First-principles data

HSE06 predicts that trigonal ZnGeSe (P3m1) has a volume per atom of 19.8 Å3/atom.
PET-OMat-S (machine-learned potential) gives hexagonal Ti4InN2S (P-6m2) (ε_biax = -2.4% in the (11-20) plane) a volume per atom of 13.0 Å3/atom.
r²SCAN gives trigonal ordered Hf0.75Ti0.25P (P3m1) a volume per atom of 17.3 Å3/atom.
PET-MAD-S 1.6 (machine-learned potential) gives trigonal LiGeBiSe3 (P3m1) (ordered P3m1 structure with 50% unlike-atom pairs) an E_f of -0.60 eV per atom.